First-principles data

GGA-PBEsol run on La4OSSe4 in Amm2 (remark: doubtful: the cell and its end members may not have kept one structure) finished: ΔH_mix relative to La2SSe2 (Cmcm) and La2OSe2 (Cmcm) = -22.53 meV/atom